AsAu2S4Sb (P1, triclinic), -3% (010) biaxial strain by r2SCAN meta-GGA → lattice constant a 5.500 Å, lattice constant b 6.529 Å, lattice constant c 6.302 Å, density 5.849 g/cm³, mean distance to the nearest neighbour 2.306 Å, shortest distance from S to its first shell of neighbours 2.274 Å
Cu2Sc3Zn (P4/mmm, tetragonal), ε_[110] = +1%, uniaxial by r2SCAN meta-GGA → lattice constant a 3.267 Å, lattice constant c 9.860 Å, density 5.166 g/cm³, mean distance to the nearest neighbour 2.805 Å, shortest distance from Cu to its first shell of neighbours 2.784 Å, longest distance from Cu to its first shell of neighbours 2.842 Å